Si(100)-(2×1):F with one F per dimer atom, etch step (*O)2(*SiF)SiF + HF(g) → (*O)(*SiF)SiF2 + *OH (HF breaking the Si-O back bond; O inserted in two of its back bonds), periodic slab with a lateral area of 1.18 nm² by transition-state theory on rev-vdW-DF2//r²SCAN+rVV10 (remark: r2SCAN+rVV10 missed its lab check on barriers) → base-10 logarithm of the reaction rate in s⁻¹ per unoccupied site, starting from the gaseous reactant at 1 Torr and 25 °C -4.4, base-10 logarithm of the reaction rate in s⁻¹ per unoccupied site, starting from the gaseous reactant at 1 Torr and 250 °C -1.4, base-10 logarithm of the reaction rate in s⁻¹ per unoccupied site, starting from the gaseous reactant at 1 Torr and 600 °C 0.2, common logarithm of the rate coefficient in s⁻¹ for crossing the barrier from the adsorbed state at 25 °C 0.8, common logarithm of the rate coefficient in s⁻¹ for crossing the barrier from the adsorbed state at 250 °C 5.6, common logarithm of the rate coefficient in s⁻¹ for crossing the barrier from the adsorbed state at 600 °C 8.1
(2×1) phase of H-covered Si(001), reaction Si2H6(g) + H* → SiH3* + SiH4(g) (exchange with a surface group; the two bonds swap partners) at a surface Ge atom next to Ge, 2.36 nm² slab cell by transition-state theory on ωB97M-V//r²SCAN+rVV10 (remark: not checked against measurements) → log₁₀ of the rate of crossing the barrier from the gas, per free site, in s⁻¹, at p = 1 Torr and T = 400 °C -13.2, log₁₀ of the rate of crossing the barrier from the gas, per free site, in s⁻¹, at p = 1 Torr and T = 600 °C -9.4, log₁₀ of the rate of crossing the barrier from the gas, per free site, in s⁻¹, at p = 1 Torr and T = 800 °C -7.0, log₁₀ of the rate of crossing the barrier from the gas, per free site, in s⁻¹, at p = 1 Torr and T = 1000 °C -5.3, log10 of the rate coefficient in s⁻¹ for crossing the barrier out of the adsorbed state at 400 °C -5.9, log10 of the rate coefficient in s⁻¹ for crossing the barrier out of the adsorbed state at 600 °C -1.5
α-cristobalite SiO2(101) with 4.9 single silanols per nm², etch step (*O)2SiF2 + CF2(g) → (*O)SiF2-CF2-*O (CF2 inserting into the Si-O back bond; once the site has reacted with 1 HF), 1.63 nm² cell by transition-state theory on r²SCAN+rVV10 (remark: this method missed its lab check on barriers) → log10 of the rate per vacant site in s⁻¹ for barrier crossing from the gas phase, 1 Torr and 25 °C -3.2, log10 of the rate per vacant site in s⁻¹ for barrier crossing from the gas phase, 1 Torr and 250 °C -1.5, log10 of the rate per vacant site in s⁻¹ for barrier crossing from the gas phase, 1 Torr and 600 °C -0.5, log10 of the unimolecular rate constant in s⁻¹ at 25 °C, adsorbed state to transition state 1.3, log10 of the unimolecular rate constant in s⁻¹ at 250 °C, adsorbed state to transition state 5.4, log10 of the unimolecular rate constant in s⁻¹ at 600 °C, adsorbed state to transition state 7.6
β-Si<sub>3</sub>N<sub>4</sub> (0001) surface with NH<sub>2</sub> and NH densities of 6.0 and 6.0 nm⁻², respectively, reaction N-H* + SiH2I2 → N-SiH2I* + HI (first ligand exchange), 1.50 nm² slab cell by transition-state theory on r²SCAN+rVV10 (remark: this method missed its lab check on barriers; the products lie above the transition state) → log₁₀ of the rate of crossing the barrier from the gas, per free site, in s⁻¹, at p = 1 Torr and T = 100 °C 4.0, log₁₀ of the rate of crossing the barrier from the gas, per free site, in s⁻¹, at p = 1 Torr and T = 200 °C 3.0, log₁₀ of the rate of crossing the barrier from the gas, per free site, in s⁻¹, at p = 1 Torr and T = 300 °C 2.4, log₁₀ of the rate of crossing the barrier from the gas, per free site, in s⁻¹, at p = 1 Torr and T = 400 °C 1.9, log10 of the rate coefficient in s⁻¹ for crossing the barrier out of the adsorbed state at 100 °C 9.6, log10 of the rate coefficient in s⁻¹ for crossing the barrier out of the adsorbed state at 200 °C 10.2